DFT results

* BeB$_2$C$_2$ (space group Pmmn, #59), pair: B C: PET-MAD scaled to r²SCAN, in a cluster expansion on structures that the potential relaxed and DFT didn't fractional antisite occupancy at 1000 K from a cluster expansion fitted to a machine-learning interatomic potential and scaled to DFT 0.0 %, E$_{ord}$ (MLIP-CE, scaled to DFT) 319 meV atom⁻¹